First-principles data

Q: What does PET-OMat-S (machine-learned potential) give for Sc6Si2BC in C2/m?
A: The isotropic shear modulus μ (Hill approximation) is 48.10 GPa, the aggregate Young's modulus Y (VRH) is 122.4 GPa, the Hill-averaged Poisson ratio is 0.272, the longitudinal sound speed in the polycrystalline material is 6.904 km/s, the polycrystalline transverse sound velocity is 3.861 km/s and the Debye temperature from elastic constants is 488.8 K.

Task: estimate the PET-OMat-S (machine-learned potential) result for Mo<sub>2</sub>Ni in I4/mcm, #140.
Answer: isotropic shear modulus μ (Hill approximation) 72.31 GPa, aggregate Young's modulus Y (VRH) 196.2 GPa, elastic constant C<sub>11</sub> 319.0 GPa, elastic constant C<sub>12</sub> 215.6 GPa, elastic constant C<sub>13</sub> 172.9 GPa and elastic constant C<sub>33</sub> 302.3 GPa

Q: What does MACE-MPA-0 (machine-learned potential) give for Zr<sub>2</sub>FeSi<sub>2</sub> in C2/m, #12?
A: The isotropic shear modulus μ (Hill approximation) is 89.66 GPa, the aggregate Young's modulus Y (VRH) is 222.8 GPa, the Hill-averaged Poisson ratio is 0.243, the longitudinal sound speed in the polycrystalline material is 6.576 km/s, the polycrystalline transverse sound velocity is 3.833 km/s and the Debye temperature from elastic constants is 502.1 K.

Q: What does PBEsol give for BaCaTe2 in P4/mmm?
A: The isotropic shear modulus μ (Hill approximation) is 20.09 GPa, the aggregate Young's modulus Y (VRH) is 50.68 GPa, the elastic constant C<sub>11</sub> is 60.80 GPa, the elastic constant C<sub>12</sub> is 34.88 GPa and the elastic constant C<sub>13</sub> is 10.49 GPa.

Q: What does PET-OMAD-S (machine-learned potential) give for VMo<sub>3</sub>B<sub>4</sub> in Cmc2<sub>1</sub>, #36 (Cmc21 order with 50% unlike pairs)?
A: The isotropic shear modulus μ (Hill approximation) is 164.6 GPa, the aggregate Young's modulus Y (VRH) is 413.0 GPa, the largest normal-mode wavenumber at the simulation cell's Brillouin-zone center is 706.9 1/cm, the ΔE relative to the Pm configuration is 3.062 meV/atom, the Hill-averaged Poisson ratio is 0.254 and the longitudinal sound speed in the polycrystalline material is 7.891 km/s.

Task: estimate the PBEsol result for PbZn<sub>2</sub>O<sub>3</sub> in Immm, #71.
Answer: isotropic shear modulus μ (Hill approximation) 47.54 GPa, aggregate Young's modulus Y (VRH) 127.8 GPa, Hill-averaged Poisson ratio 0.344, longitudinal sound speed in the polycrystalline material 4.841 km/s and polycrystalline transverse sound velocity 2.360 km/s

Q: What does PBEsol give for InPS<sub>2</sub>Se<sub>2</sub> in P1, #1?
A: The isotropic shear modulus μ (Hill approximation) is 11.69 GPa, the aggregate Young's modulus Y (VRH) is 29.41 GPa, the Hill-averaged Poisson ratio is 0.258, the longitudinal sound speed in the polycrystalline material is 3.003 km/s and the polycrystalline transverse sound velocity is 1.715 km/s.

Task: estimate the PET-OMAD-S (machine-learned potential) result for AgZn<sub>4</sub>As<sub>3</sub> in R-3m, #166.
Answer: isotropic shear modulus μ (Hill approximation) 14.84 GPa, aggregate Young's modulus Y (VRH) 41.41 GPa, elastic constant C<sub>11</sub> 98.61 GPa, elastic constant C<sub>12</sub> 61.36 GPa, elastic constant C<sub>13</sub> 46.05 GPa and elastic constant C<sub>33</sub> 92.66 GPa

Q: What does PBEsol give for IrMn8 in I4/mmm (remark: not the ground state; doubtful)?
A: The isotropic shear modulus μ (Hill approximation) is 158.6 GPa, the aggregate Young's modulus Y (VRH) is 408.1 GPa, the elastic constant C<sub>11</sub> is 566.0 GPa, the elastic constant C<sub>12</sub> is 144.3 GPa, the elastic constant C<sub>13</sub> is 246.9 GPa and the elastic constant C<sub>33</sub> is 461.4 GPa.

Task: estimate the PET-MAD-S 1.6 (machine-learned potential) result for NaCaLuF<sub>6</sub> in P3, #143.
Answer: isotropic shear modulus μ (Hill approximation) 48.61 GPa, aggregate Young's modulus Y (VRH) 122.8 GPa, elastic constant C<sub>11</sub> 146.6 GPa, elastic constant C<sub>12</sub> 53.13 GPa, elastic constant C<sub>13</sub> 58.15 GPa and elastic constant C<sub>33</sub> 147.5 GPa

Task: estimate the PET-OMat-S (machine-learned potential) result for MnIrCoPb in F-43m, #216 (on the lattice of MnIrCoGe).
Answer: isotropic shear modulus μ (Hill approximation) 60.07 GPa, aggregate Young's modulus Y (VRH) 170.5 GPa, elastic constant C<sub>11</sub> 371.4 GPa, elastic constant C<sub>12</sub> 340.4 GPa, elastic constant C<sub>44</sub> 134.8 GPa and Hill-averaged Poisson ratio 0.419

Q: What does r2SCAN give for ordered FeAl<sub>1.5</sub>Ga<sub>0.5</sub> in C2, #5 (on the lattice of Ru2Al3Ga)?
A: The isotropic shear modulus μ (Hill approximation) is 71.01 GPa, the aggregate Young's modulus Y (VRH) is 174.3 GPa, the Hill-averaged Poisson ratio is 0.227, the longitudinal sound speed in the polycrystalline material is 6.173 km/s and the polycrystalline transverse sound velocity is 3.669 km/s.

Task: estimate the PET-OMAD-S (machine-learned potential) result for Cs2LiInCl6 in Fm-3m.
Answer: isotropic shear modulus μ (Hill approximation) 12.58 GPa, aggregate Young's modulus Y (VRH) 31.97 GPa, elastic constant C<sub>11</sub> 35.73 GPa, elastic constant C<sub>12</sub> 17.02 GPa, elastic constant C<sub>44</sub> 15.33 GPa and Hill-averaged Poisson ratio 0.271

Q: What does PET-OMat-S (machine-learned potential) give for Nb<sub>3</sub>ZrSi<sub>2</sub>Sn<sub>2</sub> in P-6m2, #187?
A: The isotropic shear modulus μ (Hill approximation) is 52.97 GPa, the aggregate Young's modulus Y (VRH) is 138.6 GPa, the elastic constant C<sub>11</sub> is 170.6 GPa, the elastic constant C<sub>12</sub> is 86.49 GPa, the elastic constant C<sub>13</sub> is 109.5 GPa and the elastic constant C<sub>33</sub> is 135.7 GPa.

Q: What does PET-OMat-S (machine-learned potential) give for InBP<sub>2</sub> in P3m1, #156?
A: The isotropic shear modulus μ (Hill approximation) is 45.56 GPa, the aggregate Young's modulus Y (VRH) is 115.7 GPa, the elastic constant C<sub>11</sub> is 118.3 GPa, the elastic constant C<sub>12</sub> is 40.70 GPa, the elastic constant C<sub>13</sub> is 66.78 GPa and the elastic constant C<sub>33</sub> is 214.1 GPa.

Task: estimate the MACE-MPA-0 (machine-learned potential) result for Cs4RbKBi2 in P-62m.
Answer: isotropic shear modulus μ (Hill approximation) 3.72 GPa, aggregate Young's modulus Y (VRH) 9.65 GPa, largest normal-mode wavenumber at the simulation cell's Brillouin-zone center 94.60 1/cm, ΔE relative to the P-6m2 configuration -1.530 meV/atom, Hill-averaged Poisson ratio 0.298 and longitudinal sound speed in the polycrystalline material 1.812 km/s

Task: estimate the r2SCAN result for B3AlN4 in Amm2.
Answer: isotropic shear modulus μ (Hill approximation) 224.5 GPa, aggregate Young's modulus Y (VRH) 543.9 GPa, Hill-averaged Poisson ratio 0.211, empirically estimated Vickers hardness 33.90 GPa and longitudinal sound speed in the polycrystalline material 13.42 km/s

Task: estimate the MACE-MPA-0 (machine-learned potential) result for MnFe<sub>2</sub>PtPd<sub>2</sub> in P4mm, #99.
Answer: isotropic shear modulus μ (Hill approximation) 70.37 GPa, aggregate Young's modulus Y (VRH) 184.8 GPa, elastic constant C<sub>11</sub> 258.6 GPa, elastic constant C<sub>12</sub> 82.10 GPa, elastic constant C<sub>13</sub> 143.1 GPa and elastic constant C<sub>33</sub> 234.0 GPa

Q: What does LDA give for Kr in Fm-3m, #225 (at 4 GPa)?
A: The isotropic shear modulus μ (Hill approximation) is 11.60 GPa, the aggregate Young's modulus Y (VRH) is 30.68 GPa, the elastic constant C<sub>11</sub> is 37.28 GPa, the elastic constant C<sub>12</sub> is 24.51 GPa and the elastic constant C<sub>44</sub> is 17.29 GPa.

Task: estimate the PET-OMat-S (machine-learned potential) result for W<sub>2</sub>Ti<sub>3</sub>Hf<sub>2</sub>N<sub>7</sub> in R3m, #160.
Answer: isotropic shear modulus μ (Hill approximation) 116.4 GPa, aggregate Young's modulus Y (VRH) 307.4 GPa, elastic constant C<sub>11</sub> 424.5 GPa, elastic constant C<sub>12</sub> 189.9 GPa, elastic constant C<sub>13</sub> 239.2 GPa and elastic constant C<sub>33</sub> 386.9 GPa

Task: estimate the SevenNet-0 (machine-learned potential) result for Sr<sub>3</sub>Ga<sub>3</sub>Si<sub>2</sub>SbO<sub>14</sub> in P321, #150.
Answer: isotropic shear modulus μ (Hill approximation) 42.82 GPa, aggregate Young's modulus Y (VRH) 112.1 GPa, elastic constant C<sub>11</sub> 142.6 GPa, elastic constant C<sub>12</sub> 67.02 GPa, elastic constant C<sub>13</sub> 70.57 GPa and elastic constant C<sub>33</sub> 182.9 GPa

Task: estimate the PET-OMAD-S (machine-learned potential) result for Nb<sub>4</sub>GaC<sub>2</sub>As in P-6m2, #187.
Answer: isotropic shear modulus μ (Hill approximation) 101.7 GPa, aggregate Young's modulus Y (VRH) 256.6 GPa, elastic constant C<sub>11</sub> 289.1 GPa, elastic constant C<sub>12</sub> 98.24 GPa, elastic constant C<sub>13</sub> 143.0 GPa and elastic constant C<sub>33</sub> 273.8 GPa

Task: estimate the PET-OMat-S (machine-learned potential) result for ZrRh<sub>6</sub>Ga in P4/mmm, #123.
Answer: isotropic shear modulus μ (Hill approximation) 80.37 GPa, aggregate Young's modulus Y (VRH) 212.8 GPa, elastic constant C<sub>11</sub> 329.7 GPa, elastic constant C<sub>12</sub> 99.74 GPa, elastic constant C<sub>13</sub> 173.2 GPa and elastic constant C<sub>33</sub> 259.1 GPa

Q: What does MACE-MPA-0 (machine-learned potential) give for NiSbO<sub>4</sub> in I4<sub>1</sub>md, #109?
A: The isotropic shear modulus μ (Hill approximation) is 73.65 GPa, the aggregate Young's modulus Y (VRH) is 189.4 GPa, the elastic constant C<sub>11</sub> is 266.3 GPa, the elastic constant C<sub>12</sub> is 18.00 GPa, the elastic constant C<sub>13</sub> is 122.2 GPa and the elastic constant C<sub>33</sub> is 334.0 GPa.